{"compound": "Sn2SSe (11-20) surface", "space_group": "R-3m", "system": "8.4 Å film", "method": "PBEsol", "theoretical smallest direct gap [eV]": 0.998}
{"compound": "NaH (1 1 0) surface", "space_group": "Fm-3m", "system": "8.5 Å film", "method": "HSE06", "theoretical smallest direct gap [eV]": 4.377}
{"compound": "Cd4ZnS2Se3 (1 0 0) surface", "space_group": "Imm2", "system": "6.2 Å film", "method": "optB88-vdW", "theoretical smallest direct gap [eV]": 1.713}
{"compound": "Sr2HfSnO6 (1 0 0) surface", "space_group": "I4/m", "system": "11.5 Å film", "method": "HSE06", "theoretical smallest direct gap [eV]": 4.184}